[PBE] L12-ordered Pt₃Ni(111) surface, 9.0 Å thick layer (remark: not the ground state): magnetic moment = 0.33 Bohr magnetons per atom